Calculated properties

compound	space group	functional	volume [Å³/atom]
rubidium tribromoplumbate (RbPbBr3)	Pna21	r2SCAN+rVV10	36.6